Calculated properties

compound; system; functional; remark; ¹¹⁵In quadrupolar coupling constant C_Q [MHz]; quadrupole asymmetry parameter η
InGaZnO4 (amorphous); "In atom (bonded to 5 O; 3.20 Å from the defect) at an O vacancy holding two H (charge +2; as one H on metal and a hydroxyl; the missing O was bonded to 1 In, 1 Ga and 1 Zn; nearest metals Zn at 1.9 Å, Ga at 2.0 Å, In at 2.5 Å, Ga at 2.7 Å and Ga at 3.1 Å)"; r2SCAN; "such values missed their lab check, which had only other elements; a learned potential made the glass; the sign means little, as η is near 1"; 186; 0.98